Computed values

At the GGA-PBEsol level, Fe9SnSi2 (space group Immm) shows an E_form of -0.2 eV/atom.

At the MS1 level, Na4Au2PSb (space group Amm2) (remark: doubtful: it includes the strain energy of another functional's geometry) shows an E_form of -0.5 eV/atom.

According to LAK, TaW2Nb (space group F-43m) has an E_form of 0.0 eV/atom.

According to MACE-MPA-0 (machine-learned potential), CsNaMg2As2 (space group P4mm) has an E_form of -0.6 eV/atom.

According to SCAN, Y2C3N6 (space group C2/m) (remark: doubtful: it includes the strain energy of another functional's geometry) has an E_form of -1.0 eV/atom.

At the GGA-PBEsol level, Mg2Cd2Zn2Te5S (space group C2) shows an E_form of -0.6 eV/atom.

At the vdW-DF3-opt1 level, AuIrS2 (space group R-3m) (remark: doubtful: it includes the strain energy of another functional's geometry) shows an E_form of -0.4 eV/atom.

At the PET-OMAD-S (machine-learned potential) level, Ga2PSb (space group Cm) shows an E_form of -0.2 eV/atom.

At the PBEsol+D3(BJ) level, BTeF (space group Amm2) (remark: doubtful: it relaxed to a cell whose proportions differ from the given one's by over 8%) shows an E_form of -0.8 eV/atom.

At the GAM level, Pd3PtGe4 (space group Pm) (remark: doubtful: it includes the strain energy of another functional's geometry) shows an E_form of -0.3 eV/atom.

According to vdW-DF3-opt2, VS2IBr (space group P-1) has an E_form of -0.8 eV/atom.

At the GGA-PBEsol level, Hf4CuN2S (space group P-6m2) shows an E_form of -1.3 eV/atom.

According to GGA-PBEsol, Na3In2GaO6 (space group C2/m) has an E_form of -1.7 eV/atom.

According to r²SCAN, CdZn2O3 (space group P6_3mc) has an E_form of -1.4 eV/atom.

According to GGA-PBEsol, BaAgSn3 (space group I4mm) has an E_form of -0.5 eV/atom.

At the GGA-PBEsol level, Rb2P5N (space group Fmmm) shows an E_form of 0.1 eV/atom.